## orthorhombic zirconium monosilicide (ZrSi) (space group Cmcm, #63), Zr_Si-V_Si pair
DFT (r2SCAN) results
remark: not checked against measurements; a lower path may exist
migration volume along b: 13.9 Å3
Vineyard attempt frequency along b: 12 THz
modulus of the imaginary phonon frequency at the saddle-point configuration, jump along [010]: 3.0 THz

## chlorinated m-HfO₂(-111), Cl areal density 9.2 × 10¹⁴ cm⁻², ligand transfer Cl* + CH3COOH → CH3COO* + HCl, which hands CH3COO to a top Hf atom (originally bonded to 4 O and 3 Cl), 1.31 nm² cell
rev-vdW-DF2//r2SCAN+rVV10 results
remark: r2SCAN+rVV10 missed its lab check on barriers; includes the strain of a crowded layer
ΔE‡ relative to the adsorbed state: 1.15 eV
transition-state energy vs. reactants at infinite separation: 0.60 eV
max_(i<j) (Ej − Ei) along the reaction path, including desorption: 1.15 eV

## an O vacancy in amorphous Ga-Zn oxide (Ga:Zn = 1:1), 162-atom sample no. 7
r2SCAN + transition-state theory results
remark: a learned potential made the glass; not checked against measurements
log10 D_eff [cm²/s] (T = 100 °C, EF = CBM, trapping at q = 0): -22.6
log10 D_eff [cm²/s] (T = 200 °C, EF = CBM, trapping at q = 0): -18.1
log10 D_eff [cm²/s] (T = 300 °C, EF = CBM, trapping at q = 0): -15.2
log10 D_eff [cm²/s] (T = 400 °C, EF = CBM, trapping at q = 0): -13.2

## Fe–As pair (neutral atoms, isolated), lowest electronic state found, head-on collision, by centre-of-mass energy
scalar-relativistic Hartree-Fock results
remark: not checked against measurements
distance of closest approach r0 at E = 3000 eV: 0.3868 Å

## orthorhombic lutetium monosilicide (LuSi) (space group Cmcm, #63), Lu_Si-V_Si pair
DFT-PBEsol results
remark: not checked against measurements
binding energy Eb (Si vacancy and Lu on Si's site, > 0 is attractive): 1.51 eV

## amorphous oxide of In and Ga in the atomic ratio 3:1, O atom (bonded to 2 In and 1 Ga; 2.67 Å from the defect) at an O vacancy holding one H (charge -1; as H on metal; the missing O was bonded to 3 In and 1 Ga; nearest metals Ga at 1.3 Å, In at 1.7 Å, In at 2.6 Å, In at 2.6 Å and In at 3.7 Å)
DFT (r2SCAN) results
remark: not checked against measurements; a learned potential made the glass; metals trap two of the electrons, and in HSE06 such forms are almost never as stable as charge +1; without the cell's charged background, about 0.2 eV higher per unit of positive charge; with the core hole its sign may differ
O 1s binding energy shift in the initial-state approximation, relative to the O mean in the pristine film: 0.10 eV
initial-state contribution to the O 1s binding energy shift, referenced to the same atom with no defect present: 0.11 eV

## amorphous multicomponent oxide with In, Ga and Zn cations in a mole ratio of 5:1:3, O atom (bonded to 3 In and 1 Zn; to 2 In and 1 Zn without the defect; 3.32 Å from the defect) at an O vacancy (charge 0; the missing O was bonded to 4 In; nearest metals In at 1.7 Å, In at 1.9 Å, In at 2.1 Å, In at 2.6 Å and Zn at 3.2 Å)
DFT (r2SCAN) results
remark: such values missed their lab check; a learned potential made the glass; it may ionize in a larger cell
¹⁷O C_Q: -2.70 MHz
asymmetry parameter η of the electric field gradient tensor: 0.61

## amorphous Si₃₆N₂₂C₂₈H₅₄ (SiCN:H, [H] = 39 at.%), reaction Si-H + H2O → Si-OH + H2 of one molecule with one Si-H bond, at the bond with the lowest transition state found
rev-vdW-DF2 on r2SCAN+rVV10 geometries results
remark: barely checked against measurements; the glass is a bond-switching model; probably about 0.2 eV too low, to judge by coupled cluster on molecules
activation energy Ea from the lowest-energy pre-reaction state at the bond: 1.48 eV

## the reaction CCHCHCHCO* → CCHCHCHC* + O* on Rh(111)
r2SCAN+rVV10//rev-vdW-DF2 results
remark: not checked against measurements; the slab's lower magnetic state isn't used
energy change of the surface reaction, each species adsorbed on its own: -0.32 eV

## hexagonal hafnium (Hf) (space group P6₃/mmc, #194), (0001) I1 intrinsic stacking fault, under 2% compressive biaxial strain in the plane
PBEsol on r2SCAN geometries results
remark: not checked against measurements
planar fault energy: 185 mJ/m²

## gaseous RhCp2, name: bis(cyclopentadienyl)rhodium
PBE0-D3(BJ)//ωB97X-D3(BJ) results
remark: not checked against measurements
vertical ionization energy: 4.96 eV
adiabatic ionization energy: 4.76 eV
AEA: 0.22 eV
VDE (anion): 0.81 eV

## hcp Co (space group P63/mmc), Ta on Co's site next to a vacancy of Co, in the lowest form on its migration path
RPBE results
remark: a rival form or path lies close; this method missed its lab check
relaxation volume ΔV_rel: 2.2 Å3

## InGaZnO₄ (amorphous), In atom (neighbours O at 2.15, 2.17, 2.23 and 2.25 Å; nearest metal Ga at 2.96 Å; 3.87 Å from the defect) with the most spin in its sphere at an O vacancy holding one H (charge 0; as H on metal; the missing O was bonded to 2 In and 1 Ga; nearest metals Ga at 2.1 Å, Ga at 2.3 Å, In at 2.5 Å, In at 2.7 Å and In at 3.4 Å)
LAK on r2SCAN geometries results
remark: a learned potential made the glass; it may ionize in a larger cell; this form is never the stable one in HSE06
s-orbital spin population in the atom's PAW sphere: 0.218 electrons
on-site p spin magnetisation within the PAW radius: 0.053 electrons
spin-up minus spin-down d occupation in the atom's PAW sphere: -0.007 electrons

## gas-phase reaction SiH2(NEt2)2 + HF → SiH2F(NEt2) + HNEt2
transition-state theory on CCSD(T)//PBE0-D3(BJ) results
remark: not checked against measurements; the barrier from the reactants' complex may be much higher
decadic logarithm of the rate per molecule (s⁻¹) at T = 200 °C with 100 Pa of the co-reactant: 0.2
decadic logarithm of the rate per molecule (s⁻¹) at T = 300 °C with 100 Pa of the co-reactant: 0.5
decadic logarithm of the rate per molecule (s⁻¹) at T = 400 °C with 100 Pa of the co-reactant: 0.8

## cleavage of the Si–N bond of the silicon nitride cluster model Si(NHSiH₃)F₂-NHSiH₃ by H₃PO₄ in aqueous solution, 3 further explicit waters, etchant at 1 mol/L, an alternative to the lowest path found, associative path
ωB97M-V/C-PCM//B3LYP-D4 results
remark: this method missed its lab check; ωB97M-V's Si-N barriers are far below those from measured etch rates
Gibbs free energy of activation ΔG‡ at 25 °C for the greatest climb from the reactants or any previously reached minimum: 49.5 kJ mol⁻¹

## the reaction CoI2* → CoI* + I* on Si-terminated CoSi2(111)
harmonic transition-state theory on rev-vdW-DF2 results
remark: this method missed its lab check on barriers
log₁₀ of the forward rate constant kf (s⁻¹) at 200 °C: 8.3
log₁₀ of the forward rate constant kf (s⁻¹) at 300 °C: 9.0
log₁₀ of the forward rate constant kf (s⁻¹) at 400 °C: 9.5
log₁₀(k_−1/s⁻¹), reverse step, per site with θ = 1 for each reacting adsorbate, T = 300 °C: 8.6

## CH3CH2CH adsorbed on N/Ti-terminated TiN(100)
optB88-vdW//rev-vdW-DF2 results
remark: the same calculation in rev-vdW-DF2 missed its lab check
formation energy relative to CH₄(g) and H₂(g): 2.87 eV

## In₂O₃ (amorphous), O atom (bonded to 4 In; 3.65 Å from the defect) at an O vacancy holding one H (charge +1; as H on metal; the missing O was bonded to 3 In; nearest metals In at 1.9 Å, In at 2.0 Å, In at 2.9 Å, In at 3.6 Å and In at 3.7 Å)
LAK on r2SCAN geometries results
remark: such values missed their lab check; a learned potential made the glass; the sign means little, as η is near 1
¹⁷O C_Q: -1.52 MHz

## hexagonal AlNTi₂ (space group P6₃/mmc, #194), slip by 1/3[2-1-10] on the (01-10) plane, between atomic planes 0.86 Å apart
LDA on r2SCAN geometries results
remark: not checked against measurements
γ_usf with in-plane atomic positions held fixed and relaxation along the plane normal: 3205 mJ/m²

## the gas-phase dissociative electron attachment e⁻ + AsH2(NEtMe) → AsH2⁻ + NEtMe
CCSD(T)//ωB97X-D3(BJ) results
remark: not checked against measurements
thermochemical reaction threshold ΔE(0 K): 1.04 eV

## zinc blende gallium arsenide, Pt interstitial (Ptᵢ), with the pure elements as reservoirs
hybrid DFT (HSE06) results
remark: a lower state may be missing; a hybrid suits this metal reservoir poorly; not checked against measurements
defect formation energy at mid-gap: 1.62 eV
ground-state defect charge for EF − EV = Eg/2: 0.00 e
defect formation energy of the +2 charge state for EF at the valence band edge: 1.46 eV
defect formation energy of the +1 charge state for EF at the valence band edge: 1.47 eV
defect formation energy of the 0 charge state for EF at the valence band edge: 1.62 eV

## hydroxylated m-ZrO₂(-111) surface (4.5 bridging OH/nm²), reaction O-[C3H9Si]* + HfCl4 → O-HfCl3* + [C3H9Si]Cl at a full inhibitor layer of (dimethylamino)trimethylsilane (bound by SiMe3(NMe2) + H* → SiC3H9* + C2H7N; 3.0 per nm²), less one molecule per cell,, 1.33 nm² cell, gas at 10 Pa
transition-state theory on r2SCAN+rVV10 results
remark: not checked against measurements; with estimated vibrations
log10 of the frequency factor for reaction of the adsorbed molecule in s⁻¹ at 250 °C: 13.1
log10(k/s⁻¹) from the adsorbed state at 250 °C: -0.1

## NH₂/NH-terminated amorphous Si₃N₄ (4.3 NH₂/nm², 4.3 NH/nm²), reaction N-H* + SiMe2(tBu)(NMe2) → N-SiMe2(tBu)* + HNMe2 (SiMe2(tBu)(NMe2) = (tert-butyl)(dimethylamino)dimethylsilane), 1.16 nm² cell
ωB97M-V//r2SCAN+rVV10 results
remark: not checked against measurements; its edge-sharing tetrahedra may be unusually reactive; one patch of a glass that a learned potential made; the slab has a lower form
reaction energy to the adsorbed products, relative to the separated reactants: -1.03 eV
reaction energy from the separated reactants to the separated products: -0.63 eV
by-product desorption energy: 0.40 eV

## 2H-MoTe2 (space group P63/mmc), interstitial Cu
hybrid DFT (HSE06) results
remark: a lower state may be missing; a less sure level; not converged with the cell's size; less sure for a partly filled d or f shell; this method missed its lab check
(+1/0) donor level above the valence band: 0.96 eV
(+1/0) donor level below the conduction band: 0.25 eV